Calculated properties

## W(110) with 5.3×10¹⁴ cm⁻² Cl adsorbed on the terrace, etch step *WCl4 + *Cl → WCl5(g) (the W is an adatom, and takes Cl from the terrace), 1.13 nm² cell
transition-state theory on RPBE//r2SCAN+rVV10 results
remark: not checked against measurements; a higher saddle may lie on the way; the products lie above the transition state
log10 of the rate coefficient for barrier crossing in s⁻¹ at 25 °C: 4.9
log10 of the rate coefficient for barrier crossing in s⁻¹ at 250 °C: 8.2
log10 of the rate coefficient for barrier crossing in s⁻¹ at 600 °C: 9.9

## rock salt magnesium oxide, magnesium-site yttrium, charge +1, no free-carrier scattering, 1e20 defects/cm³
PBEsol (partly with r2SCAN force constants) + T-matrix and Boltzmann transport results
remark: the same calculation in r2SCAN missed its lab check on dopants that give free carriers; the defect's scattering is probably a little low
mean inverse phonon lifetime at 2 THz from defect-induced force-constant changes alone: 0.067 ns⁻¹
mean inverse phonon lifetime at 3 THz from defect-induced force-constant changes alone: 0.56 ns⁻¹
mean inverse phonon lifetime at 4 THz from defect-induced force-constant changes alone: 2.4 ns⁻¹
mean inverse phonon lifetime at 6 THz from defect-induced force-constant changes alone: 16 ns⁻¹
mean inverse phonon lifetime at 8 THz from defect-induced force-constant changes alone: 84 ns⁻¹
mean inverse phonon lifetime at 12 THz from defect-induced force-constant changes alone: 190 ns⁻¹

## tetragonal tin monoxide, oxygen-site carbon
r2SCAN+rVV10 results
number of unpaired electrons per defect of charge -1: 1
number of unpaired electrons per defect of charge -2: 0.0
local magnetic moment on the C atom in charge state -1, within its PAW sphere: 0.09 μ_B

## WSe$_{2}$ (3 ML, layer sequence AbA BcB AbA), sites lettered from the bottom, anions in capitals, doped by two symmetric gates, carriers at 300 K, atoms held fixed
LDA results
remark: not checked against measurements
fraction of free carriers localised on layer 1 from the bottom at an electron concentration of 1×10¹³ cm⁻²: 0.31
fraction of free carriers localised on layer 2 from the bottom at an electron concentration of 1×10¹³ cm⁻²: 0.38
fraction of free carriers localised on layer 3 from the bottom at an electron concentration of 1×10¹³ cm⁻²: 0.31
fraction of free carriers localised on layer 1 from the bottom at an electron concentration of 3×10¹³ cm⁻²: 0.32
fraction of free carriers localised on layer 2 from the bottom at an electron concentration of 3×10¹³ cm⁻²: 0.35
fraction of free carriers localised on layer 3 from the bottom at an electron concentration of 3×10¹³ cm⁻²: 0.32

## dissociation of adsorbed Ir(CH$_{3}$C(O)CC(CH$_{3}$)O)(CO)$_{2}$ into adsorbed Ir(CO)$_{2}$ and adsorbed CH$_{3}$C(O)CC(CH$_{3}$)O on Ir(111)
rev-vdW-DF2 results
remark: this method puts whole depositions too far uphill
reaction energy with each species adsorbed separately: 0.18 eV

## a-InGaZnO (In:Ga:Zn = 2:1:1) with one O atom replaced by N, at an O site originally bonded to Ga at 1.83 Å, Ga at 1.88 Å, In at 2.12 Å
HSE06 (relaxed in HSE06) results
remark: a learned potential made the glass; not checked against measurements, and a related check on crystals missed; one site in one model
(+/0) CTL below the CBM: 0.58 eV
(0/−) CTL below the CBM: 0.84 eV
(+/−) CTL above the VBM: 1.71 eV
(+/0) CTL above the VBM: 1.84 eV
(0/−) CTL above the VBM: 1.59 eV

## gaseous TiF(NMe2), name: (dimethylamido)fluorotitanium
ωB97M-V//ωB97X-D3(BJ) results
remark: the singlet is spin-contaminated, so the true gap is probably about twice this
E(singlet) − E(triplet): 0.30 eV

## orthorhombic TaReSi (space group Ima2), r2SCAN structure, axes c < a < b
r2SCAN+SOC + Boltzmann transport with a constant relaxation time results
remark: the same calculation in r2SCAN missed its lab check on Hall coefficients for a constant mean free path
ordinary low-field Hall coefficient R$_{H}$ for B ∥ a at 295 K (negative for electrons): 11.0 ×10⁻¹⁰ m³/C
normal Hall coefficient at 295 K (low field along b, negative for n-type conduction): -15.2 ×10⁻¹⁰ m³/C
initial slope dρ_H/dB of the ordinary Hall resistivity at 295 K for B ∥ c (negative if electron-like): -6.43 ×10⁻¹⁰ m³/C
orientationally averaged weak-field ordinary Hall coefficient at 295 K: -3.55 ×10⁻¹⁰ m³/C

## H$_{3}$O⁺-mediated Si–N hydrolysis in the SiN_x cluster model Si(NH$_{2}$)F$_{2}$-NH$_{2}$ in aqueous acid, 3 further explicit waters, etchant at 1 mol/L, an alternative to the lowest path found, associative path
ωB97M-V/SMD//B3LYP-D4 results
remark: this method missed its lab check; rough, as a constrained structure stands in for a saddle; ωB97M-V's Si-N barriers are far below those from measured etch rates
overall free-energy barrier ΔG‡ (25 °C, largest climb from the reactants or any earlier minimum): 70.8 kJ/mol

## HF/H/Si$_{0.5}$Ge$_{0.5}$(100)-(2×1) with 1 ML H, i.e. one H per surface dimer atom, coverage 0.82 per nm², intact
RPA+rSE@PBEsol//r2SCAN+rVV10 results
remark: not checked against measurements; probably bound too strongly, as single excitations are large; one random arrangement of the alloy
adsorption energy (negative if bound): -0.21 eV

## OH-terminated amorphous Al$_{2}$O$_{3}$ (7.2 OH nm⁻²), MoO2Cl2 adsorbed on a full inhibitor layer of ethanethiol (bound by EtSH + OH* → C2H5S* + H2O; 4.5 per nm²), less one molecule per cell,, 1.11 nm² cell, gas at 10 Pa
transition-state theory on optB88-vdW//r2SCAN+rVV10 results
remark: not checked against measurements; one patch of a glass that a learned potential made; the slab has a lower form; with estimated vibrations
log10 of the equilibrium fractional coverage of the molecular (non-dissociated) precursor state at 400 °C, ignoring its reactions: -5.5

## B-segregated Mo(110)/3C-SiC(111) coincidence interface, Si-terminated, one solute atom per 0.84 nm², matched at 6:5 surface cells, rotated by 19.5°, SiC strained by 2.3% and 0.2%
PBEsol results
remark: the same calculation in r2SCAN missed its lab check; an idealized interface, with no sites tried inside the SiC
Δ(2γ_int) per solute atom in the Rice-Wang model, solute on the Mo fracture surface (negative = embrittling): -0.58 eV

## rutile TiO$_{2}$ supercell (8 formula units) containing 1 oxygen vacancy and 2 Y substituting for Ti, lowest arrangement found, (101) film clamped to the lattice of IrO2, space group P1, the ideal rutile cell's axes
LDA results
remark: not checked against measurements; the rutile cell is partly reconstructed; undoped rutile TiO2 comes out much too soft; includes local shifts around the defects
average polar displacement of Ti along a: 0.078 Å
mean polar displacement Δ_Ti along b: 0.134 Å
average c-axis polar displacement of titanium atoms: 0.034 Å

## non-crystalline Ga-Zn oxide of metal composition Ga:Zn = 1:2, O atom (bonded to 1 Ga and 3 Zn; 2.85 Å from the defect) (the higher in coupling of 2 such) at an O vacancy holding two H (charge +2; as one H on metal and a hydroxyl; the missing O was bonded to 2 Ga and 1 Zn; nearest metals Ga at 1.8 Å, Ga at 1.9 Å, Zn at 2.3 Å, Zn at 2.7 Å and Zn at 3.6 Å)
r²SCAN results
remark: such values missed their lab check; a learned potential made the glass
oxygen-17 quadrupolar coupling C_Q: 3.72 MHz
electric field gradient asymmetry parameter: 0.17

## H interstitial in amorphous InGaZnO$_{4}$ (cooling rate 270 K/ps), 168-atom sample no. 8, Fermi level at the conduction band minimum, against ½H2
HSE06 results
remark: a learned potential made the glass; the activation energy is too high, to judge by measurements
formation plus migration energy for long-range diffusion, from the lowest-energy site, charge state +1: 0.27 eV

## gaseous triethylaluminium (AlEt3), Al atom (bonded to 3 C), isolated molecule
PBEsol ΔSCF on r2SCAN+rVV10 geometries results
remark: its lab check passed, but lacked some of these elements
shift in Al 2p3/2 core ionisation energy relative to aluminum attached to 3 Cl in AlCl$_{3}$ gas: -3.53 eV